Calculated properties

At the DFT-PBEsol level, the band of the umbrella of CH3 bonded to In (2 modes per cell) at the reacting site after the step O-H* + InMe3 → O-InMe2* + CH4 on Q³ α-cristobalite SiO2(101) surface (4.9 SiOH nm⁻²) (1.6 nm² supercell) (remark: not checked against measurements; the product may have lower forms) shows an infrared intensity per cell for polarization perpendicular to the surface of 1.3 km/mol.

According to DFT-PBEsol, the band of the C-H stretch of CH3 bonded to N (the 3rd highest in wavenumber of 4 such; one mode per cell) at the reacting site after the step N-H* + Hf(NEtMe)4 → N-Hf(NEtMe)3* + HNEtMe on β-Si3N4(0001) surface terminated with 6.0 NH2 and 6.0 NH per nm² (1.5 nm² supercell) (remark: not checked against measurements; the product may have lower forms) has an infrared intensity per cell for polarization perpendicular to the surface of 36 km/mol.

At the r2SCAN+rVV10 level, the band of the symmetric Si-H stretch of SiH3 bonded to Si (one mode per cell) at the reacting site after the step SiH4(g) → SiH3* + H* (at an adatom and the nearest rest atom (bare Si and bare Si)) on clean Si(111)-2×2 with adatoms (1.5 nm² supercell) (remark: not checked against measurements; this method's intensities are noisy on Si and Ge, and weak ones by twofold or more; the product may have lower forms) shows an infrared intensity per cell for polarization perpendicular to the surface of 23 km/mol.

At the DFT-PBEsol level, the band of the antisymmetric Mo-F stretch of F bonded to Mo (mixed with the skeletal bend at Al bonded to six O; one mode per cell) at the reacting site after the step O-H* + O-MoF5* → (O)2MoF4* + HF (earlier: MoF6 binds at O-H and loses F as HF) on hydroxylated α-Al2O3(0001), with 15.3 bridging OH per nm² (1.4 nm² cell) (remark: not checked against measurements; the product may have lower forms; less sure, as it couples to atoms that were held; rough, from few k-points) shows an I_IR per cell (in-plane, x + y) of 50 km/mol.

According to r2SCAN+rVV10, the band of the symmetric Hf-Cl stretch of Cl bonded to Hf (one mode per cell) at the reacting site after the step Ge-H* + HfCl4 → Ge-HfCl3* + HCl on 2×1-reconstructed (100) face of germanium with one hydrogen atom chemisorbed on every dimer atom (1.3 nm² supercell) (remark: not checked against measurements; this method's intensities are noisy on Si and Ge, and weak ones by twofold or more; the product may have lower forms) has an infrared intensity per cell for polarization perpendicular to the surface of 14 km/mol.

At the DFT-PBEsol level, the band of the bend of NH bonded to three Al (the 3rd highest in wavenumber of 4 such; one mode per cell) at the reacting site after the step N-H* + SiMe3(NMe2) → N-SiMe3* + HNMe2 on AlN(10-10), with one NH2 on each top Al and one H on each top N (0.9 nm² cell) (remark: not checked against measurements; the product may have lower forms) shows an infrared intensity per cell for polarization perpendicular to the surface of 8.0 km/mol.

According to DFT-PBEsol, the band of the wag of PH2 bonded to P (one mode per cell) at the reacting site after the step PH3(g) + H* → PH2* + H2(g) (at a surface P atom; with one H on each dimer) on H-covered In0.5Ga0.5P(001)-2×2 (1.3 nm² supercell) (remark: not checked against measurements; the product may have lower forms; rough, from few k-points) has an I_IR per cell (in-plane, x + y) of 1.8 km/mol.